DFT results

A Ga atom (bonded to 4 O; 2.65 Å from the defect) at interstitial H (charge -1; as H on metal; nearest metals In at 1.7 Å, In at 2.0 Å, Ga at 2.6 Å, Ga at 2.7 Å and Ga at 3.5 Å) in non-crystalline In–Ga–Zn oxide with [In]:[Ga]:[Zn] = 3:2:1 was studied in DFT-r2SCAN (remark: such values missed their lab check; a learned potential made the glass; usually not the lowest form at this charge), where its quadrupole coupling C_Q of ⁷¹Ga equals -16.6 MHz and its field-gradient asymmetry η equals 0.37.